First-principles data

Task: estimate the RPBE + harmonic transition-state theory on rescaled r²SCAN geometries and vibrations result for diffusion of interstitial helium in ruthenium oxide RuO₂ (P4₂/mnm, #136) (slowest diffusion direction, parallel to the (001) plane) (remark: not checked against measurements; run without spin, though r2SCAN would give the crystal moments; rough, as the barrier is comparable to kT).
Answer: log10 diffusivity (m²/s, T = 100 °C) -26.1, log10 diffusivity (m²/s, T = 400 °C) -17.4, log10 diffusivity (m²/s, T = 800 °C) -13.4, diffusion activation energy Q (from the slope of the Arrhenius plot at 400 °C) 1.44 eV and log10 of the diffusion pre-exponential factor D_0 (m²/s) at 400 °C -6.7

Task: estimate the PBEsol + harmonic transition-state theory on rescaled r²SCAN geometries and vibrations result for H migration by the interstitial mechanism in MoSi2 (I4/mmm) (no tunneling, in the fastest direction, within the (001) plane) (remark: not checked against measurements).
Answer: log10 diffusivity (m²/s, T = 100 °C) -12.1, log10 diffusivity (m²/s, T = 400 °C) -9.4, log10 diffusivity (m²/s, T = 800 °C) -8.1, diffusion activation energy Q (from the slope of the Arrhenius plot at 400 °C) 0.45 eV and log10 of the diffusion pre-exponential factor D_0 (m²/s) at 400 °C -6.0

Q: What does RPBE + harmonic transition-state theory on rescaled r²SCAN geometries and vibrations give for N migration by the interstitial mechanism in Ta2AlC (P63/mmc) (in the slowest direction, along [001]) (remark: not checked against measurements; one saddle of the network is mostly a move of host atoms, with an assumed prefactor)?
A: The log10 diffusivity (m²/s, T = 100 °C) is -86.2, the log10 diffusivity (m²/s, T = 400 °C) is -50.0, the log10 diffusivity (m²/s, T = 800 °C) is -33.3, the diffusion activation energy Q (from the slope of the Arrhenius plot at 400 °C) is 6.00 eV and the log10 of the diffusion pre-exponential factor D_0 (m²/s) at 400 °C is -5.1.

Task: estimate the r²SCAN+rVV10 + harmonic transition-state theory on rescaled r²SCAN geometries and vibrations result for diffusion of interstitial oxygen in tantalum nitride Ta₄N₅ (I4/m, #87) (slowest diffusion direction, parallel to the (001) plane) (remark: not checked against measurements; most of the impurity would be trapped at vacancies, so a measured diffusivity would be lower).
Answer: log10 diffusivity (m²/s, T = 100 °C) -41.3, log10 diffusivity (m²/s, T = 400 °C) -25.6, log10 diffusivity (m²/s, T = 800 °C) -18.4, diffusion activation energy Q (from the slope of the Arrhenius plot at 400 °C) 2.60 eV and log10 of the diffusion pre-exponential factor D_0 (m²/s) at 400 °C -6.2

Q: What does PBEsol + harmonic transition-state theory on rescaled r²SCAN geometries and vibrations give for diffusion of interstitial argon in Ni-Al compound Ni₂Al₃ (P3̄m1, #164) (direction of minimum diffusion coefficient: [001]) (remark: not checked against measurements; one saddle of the network is mostly a move of host atoms, with an assumed prefactor; most of the impurity would be trapped at vacancies, so a measured diffusivity would be lower; reaching this path from the most stable site may cost more)?
A: The log10 diffusivity (m²/s, T = 100 °C) is -47.5, the log10 diffusivity (m²/s, T = 400 °C) is -28.7, the log10 diffusivity (m²/s, T = 800 °C) is -20.1, the diffusion activation energy Q (from the slope of the Arrhenius plot at 400 °C) is 3.11 eV and the log10 of the diffusion pre-exponential factor D_0 (m²/s) at 400 °C is -5.4.

Task: estimate the r²SCAN+rVV10 + harmonic transition-state theory on rescaled r²SCAN geometries and vibrations result for diffusion of interstitial oxygen in tungsten carbide W₂C (P3̄1m, #162) (direction of maximum diffusivity, which lies in the (001) plane) (remark: not checked against measurements; most of the impurity would be trapped at vacancies, so a measured diffusivity would be lower).
Answer: log10 diffusivity (m²/s, T = 100 °C) -20.7, log10 diffusivity (m²/s, T = 400 °C) -14.5, log10 diffusivity (m²/s, T = 800 °C) -11.6, diffusion activation energy Q (from the slope of the Arrhenius plot at 400 °C) 1.03 eV and log10 of the diffusion pre-exponential factor D_0 (m²/s) at 400 °C -6.7

Q: What does RPBE + harmonic transition-state theory on rescaled r²SCAN geometries and vibrations give for an extra B atom in amorphous TiSi (mean over cells, no tunneling) (remark: not checked against measurements; the chain of hops may not join up in DFT; for H in metallic glasses such barriers are mostly above the measured ones; a learned potential made the glass; may be off by several orders of magnitude)?
A: The base-10 logarithm of the diffusivity in m²/s at 25 °C is -39.4, the base-10 logarithm of the diffusivity in m²/s at 100 °C is -32.8 and the base-10 logarithm of the diffusivity in m²/s at 400 °C is -21.1.

Task: estimate the r²SCAN + harmonic transition-state theory result for diffusion of interstitial chlorine in nickel silicide Ni₂Si (Pnma, #62) (parallel to [010], where diffusion is fastest) (remark: not checked against measurements; the small cell strains the interstitial, raising its energy; the small cell strains the saddle, raising its energy; an unconverged hop may be higher; most of the impurity would be trapped at vacancies, so a measured diffusivity would be lower).
Answer: log10 diffusivity (m²/s, T = 100 °C) -14.8, log10 diffusivity (m²/s, T = 400 °C) -11.0, log10 diffusivity (m²/s, T = 800 °C) -9.3, diffusion activation energy Q (from the slope of the Arrhenius plot at 400 °C) 0.63 eV and log10 of the diffusion pre-exponential factor D_0 (m²/s) at 400 °C -6.3

Task: estimate the r²SCAN+rVV10 + harmonic transition-state theory on rescaled r²SCAN geometries and vibrations result for diffusion of interstitial argon in cobalt silicide CoSi₂ (Fm3̄m, #225) (at the energy minimum Ar displaces one Co atom and sits on its lattice site) (remark: not checked against measurements; the small cell strains the saddle, raising its energy; one saddle of the network is mostly a move of host atoms, with an assumed prefactor; an unconverged hop may be higher; a lower path may have been missed).
Answer: log10 diffusivity (m²/s, T = 100 °C) -48.3, log10 diffusivity (m²/s, T = 400 °C) -29.6, log10 diffusivity (m²/s, T = 800 °C) -21.0, diffusion activation energy Q (from the slope of the Arrhenius plot at 400 °C) 3.10 eV and log10 of the diffusion pre-exponential factor D_0 (m²/s) at 400 °C -6.4

Task: estimate the RPBE + harmonic transition-state theory on rescaled r²SCAN geometries and vibrations result for diffusion of interstitial oxygen in zirconium boride ZrB₂ (P6/mmm, #191) (direction of maximum diffusivity, which lies in the (001) plane) (remark: not checked against measurements).
Answer: log10 diffusivity (m²/s, T = 100 °C) -20.4, log10 diffusivity (m²/s, T = 400 °C) -14.4, log10 diffusivity (m²/s, T = 800 °C) -11.5, diffusion activation energy Q (from the slope of the Arrhenius plot at 400 °C) 0.99 eV and log10 of the diffusion pre-exponential factor D_0 (m²/s) at 400 °C -7.0

Q: What does RPBE + harmonic transition-state theory on rescaled r²SCAN geometries and vibrations give for diffusion of interstitial chlorine in Ti (P6₃/mmc, #194) (direction of maximum diffusivity, which lies in the (001) plane) (remark: not checked against measurements)?
A: The log10 diffusivity (m²/s, T = 100 °C) is -21.9, the log10 diffusivity (m²/s, T = 400 °C) is -15.0, the log10 diffusivity (m²/s, T = 800 °C) is -11.8, the diffusion activation energy Q (from the slope of the Arrhenius plot at 400 °C) is 1.15 eV and the log10 of the diffusion pre-exponential factor D_0 (m²/s) at 400 °C is -6.4.

Task: estimate the PBEsol + harmonic transition-state theory on rescaled r²SCAN geometries and vibrations result for an excess hydrogen atom in a-Cu₆₀Zr₄₀ (mean across supercells, quantum tunneling not included) (remark: the same calculation in r2SCAN missed its lab check on diffusion barriers; for H in metallic glasses such barriers are mostly above the measured ones; a learned potential made the glass; may be off by several orders of magnitude).
Answer: base-10 logarithm of the diffusivity in m²/s at 25 °C -18.7, base-10 logarithm of the diffusivity in m²/s at 100 °C -16.2 and base-10 logarithm of the diffusivity in m²/s at 400 °C -11.8